PBE0-D3(BJ) on r²SCAN+rVV10 geometries run on silicon oxycarbide (amorphous, 9 at% C, 0 at% H, model formula Si₄₂C₁₀O₆₄), one Cl2 molecule, lowest-energy site in one cell, centered 3.28 Å from the nearest atom of the pristine glass, shortest contact Cl–O 2.73 Å (remark: not checked against measurements; the glass is a bond-switching model; for the intact gas, which may also react with the glass) finished: solution energy (from the free gas, negative if bound) = -0.63 eV